Simulation summary

Compound & Symmetry & Case & Functional & Remark & Result \\
\hline
cristobalite-like GeSe$_2$ & I-42d, No. 122 & substitutional titanium on the germanium site & r2SCAN+rVV10 & - & distance from the Ti atom to its nearest neighbour, Se (charge 0) 2.40 Å; displacement of the Ti atom from the lattice site (charge 0) 0.02 Å; distance from the Ti atom to its nearest neighbour, Se (charge -1) 2.42 Å; displacement of the Ti atom from the lattice site (charge -1) 0.01 Å; distance from the Ti atom to its nearest neighbour, Se (charge -2) 2.46 Å; displacement of the Ti atom from the lattice site (charge -2) 0.36 Å \\
As$_2$Se$_3$ & C2/m, No. 12 & interstitial titanium & HSE06 & the guest may have taken a host atom's site; this charge state isn't settled & distance from the Ti atom to its nearest neighbour, Se (charge +4) 2.47 Å; distance from the Ti atom to its nearest neighbour, Se (charge +3) 2.58 Å; distance from the Ti atom to its nearest neighbour, As (charge +2) 2.51 Å \\